Calculated properties

| Compound | Symmetry | Case | Method | Result |
|---|---|---|---|---|
| InAl5As6 | C2 | neutral In vacancy, 48-atom cell | r²SCAN+D3(BJ) | calculated widest gap near the Fermi level 1.223 eV; calculated gap between filled and empty levels 0.320 eV |
| V4Pt | No. 166 | (10-11) face, film 7.0 angstroms in thickness | TASK | density of states within about 0.2 eV of the Fermi level 0.934 states/eV per atom |